Simulation summary

Cs2AlP3O10 (P2_1/c)
functional: r²SCAN
constant-volume specific heat capacity at 298 K: 0.480 kJ/(kg K)

BaCdAs2O7 (P-1)
functional: r²SCAN
constant-volume specific heat capacity at 298 K: 0.405 kJ/(kg K)

CsNdZnTe3 (Cmcm)
functional: r2SCAN+rVV10
constant-volume specific heat capacity at 298 K: 0.202 kJ/(kg K)

CH4LiN3 (lithium guanidinate) (P2_1/c)
functional: r2SCAN+rVV10
constant-volume specific heat capacity at 298 K: 1.41 kJ/(kg K)

LiMnAsO4 (lithium manganese arsenate) (Pnma)
functional: r2SCAN+U
constant-volume specific heat capacity at 298 K: 0.656 kJ/(kg K)

Na2PtSe2 (Cmc2_1)
functional: r²SCAN
constant-volume specific heat capacity at 298 K: 0.299 kJ/(kg K)

Na6PbO5 (I4mm)
functional: r²SCAN
constant-volume specific heat capacity at 298 K: 0.609 kJ/(kg K)

SbO2F (Cc)
functional: r²SCAN
constant-volume specific heat capacity at 298 K: 0.438 kJ/(kg K)

HoCuS2 (Pnma)
functional: r²SCAN
constant-volume specific heat capacity at 298 K: 0.317 kJ/(kg K)

AgGaTeSe (I2_12_12_1)
functional: r2SCAN+rVV10
constant-volume specific heat capacity at 298 K: 0.250 kJ/(kg K)

stibnite Sb2S3 (Pnma)
functional: r2SCAN+rVV10
constant-volume specific heat capacity at 298 K: 0.343 kJ/(kg K)

antifluorite Na2Se (Fm-3m)
functional: r2SCAN+rVV10
constant-volume specific heat capacity at 298 K: 0.573 kJ/(kg K)

K2Mn3S4 (P2/c)
functional: r²SCAN
constant-volume specific heat capacity at 298 K: 0.561 kJ/(kg K)

CaGeSeO6 (P312)
functional: r²SCAN
constant-volume specific heat capacity at 298 K: 0.544 kJ/(kg K)

BaBeF4 (barium fluoroberyllate) (Pnma)
functional: r²SCAN
constant-volume specific heat capacity at 298 K: 0.528 kJ/(kg K)

Ca4Mn2O7 (Cmce)
functional: r2SCAN+U
constant-volume specific heat capacity at 298 K: 0.680 kJ/(kg K)

Ba3MnNb2O9 (barium manganese niobate) (P-3m1)
functional: r2SCAN+U
constant-volume specific heat capacity at 298 K: 0.387 kJ/(kg K)

AgZnF5 (P-1)
functional: r²SCAN
constant-volume specific heat capacity at 298 K: 0.556 kJ/(kg K)

KAlF4 (potassium aluminum tetrafluoride) (P2_1/m)
functional: r²SCAN
constant-volume specific heat capacity at 298 K: 0.848 kJ/(kg K)

Na2HfSi2O7 (P-1)
functional: r²SCAN
constant-volume specific heat capacity at 298 K: 0.538 kJ/(kg K)

BaSe2F10 (C2/c)
functional: r2SCAN+rVV10
constant-volume specific heat capacity at 298 K: 0.560 kJ/(kg K)

In3O2F5 (Pnma)
functional: r²SCAN
constant-volume specific heat capacity at 298 K: 0.440 kJ/(kg K)

MgSb4Te7 (P-3m1)
functional: r2SCAN+rVV10
constant-volume specific heat capacity at 298 K: 0.209 kJ/(kg K)

Ba3CrZr2O9 (C2/m)
functional: r2SCAN+U
constant-volume specific heat capacity at 298 K: 0.389 kJ/(kg K)